Calculated properties

HSE06 hybrid DFT run on O vacancy with 2 N in place of 2 O beside it near the interface of amorphous HfO₂ on amorphous InGaZn₄O₇, 0.6 Å from interface 1 on the amorphous InGaZn₄O₇ side (remark: one site in one model; shallow levels aren't counted; involves a charge at which two N have bonded as N2 or its anion; the defect moves or rebonds away from this site; includes a wider rearrangement of the stack; a more oxidized form may be more stable) finished: preferred charge state for a Fermi level at the valence band top of amorphous InGaZn₄O₇ = 6 e
rev-vdW-DF2 run on the reaction Ni(Me-amd)* → Ni* + Me-amd* on Al-terminated NiAl(100), Me-amd: N,N'-dimethylacetamidinate (remark: this method puts whole depositions too far uphill) finished: energy change of the surface reaction, each species adsorbed on its own = -0.22 eV
PBEsol on HSE06 geometries run on monoclinic HfO₂ in P2₁/c, monoclinic, S_O-v_O, charge -1, spin 1/2, on the O site with 3 Hf at a mean 2.08 Å and the O site with 3 Hf at a mean 2.08 Å, about C1 symmetry, nucleus: Hf with 6 O at 2.03 to 2.30 Å and 1 S at 3.32 Å, 3.87 Å from the atom with the most spin (remark: this charge is never the stable one) finished: integrated spin magnetization in the atom's Voronoi volume = -0.003 electrons
r2SCAN meta-GGA run on amorphous In-Ga oxide (In:Ga = 1:2), Ga atom (bonded to 4 O; 3.51 Å from the defect) at an O vacancy with one H 3.4 Å away (charge +1; as H on metal; the missing O was bonded to 1 In and 3 Ga; the metals nearest to the vacant site are Ga at 1.8 Å, Ga at 2.0 Å, Ga at 2.2 Å, In at 2.7 Å and Ga at 3.3 Å) (remark: such values missed their lab check; a learned potential made the glass; the sign means little, as η is near 1) finished: C_Q(⁷¹Ga) = -9.7 MHz, quadrupolar asymmetry parameter η_Q = 0.93